Within PET-OMat-S (machine-learned potential), Ru9Pt (space group P-6m2) is found to have a bulk modulus of 288 GPa.